First-principles data

r²SCAN gives the (100) surface of CrZr27Te26 (Amm2) a surface energy σ of 1.3 J m-2. r²SCAN predicts that a dilute W solute in CoIr2 (Immm) has a tungsten heat of solution of -0.90 eV, a heat of solution of tungsten at its solubility limit of 0.62 eV and a ΔV_rel(W) of 1.1 Å3. the study of a defect (r²SCAN, against HSE06's band edges) gives carbon in an interstitial position (C_i) in NiSi64 (R-3m, no. 166) a defect formation energy at mid-gap under the most favorable growth conditions of 3.45 eV and a formation energy of the interstitial with the Fermi level at midgap, referenced to the pure element of 2.85 eV. r²SCAN gives Ca12Ni6Pt6BP12 (Pm, no. 6) (non-spin-polarized) an enthalpy of formation of -1.1 eV/atom. r²SCAN+rVV10 predicts that ZnSnBiAs (Cc, no. 9) has an enthalpy of formation of -0.1 eV/atom. the study of adsorption in HSE06 (starting from r²SCAN+rVV10's structures) gives the (001) face of Ag4TeSe5 (I4/m, no. 87) a CO adsorption energy (HSE06) of -0.09 eV. the study of adsorption in BEEF-vdW (on RPBE's structures) predicts that the (10-12) face of Mn4FeGe3 (P-31m, no. 162) (slab: large) has a BEEF-vdW ensemble uncertainty in the O adsorption energy of 0.24 eV. When PbTiO3 (P4mm) is measured, the density is 7.82 g/cm³ (macedonite, tetragonal perovskite). r²SCAN predicts that macedonite (lead(II) titanate) has a theoretical density of 7.60 g/cm3, a decomposition energy ΔEd (compound minus competing phases) of -27 meV atom⁻¹ and a cohesion energy of 5.75 eV/atom.